Compound	Space group	Case	Theory	Electronic density of states near the Fermi level (within about 0.4 eV) [states/eV per atom]
ZnTi4	I4/mmm	neutral Ti_Zn, 25-atom supercell	AM05	1.383
AgAu3	Cmmm	neutral V_Ag, 32-atom supercell	r2SCAN+SOC	0.277
MgZr3C2	P63/mmc	neutral Ar interstitial, 36-atom cell	HISS	0.352
Ni4PdGa3	P4/mmm	-	r2SCAN	0.420